Computed values

## tetragonal iridium zinc germanide (IrZnGe) (space group P4/nmm)
r²SCAN results
magnitude of e²qQ/h at the Ge site: 51.2 MHz
highest NQR transition frequency for Ge: 8.54 MHz

## hexagonal Y-Sc-Mg compound Y2ScMg6 (space group P6/mmm)
r²SCAN results
m(Sc): 0.09 Bohr magnetons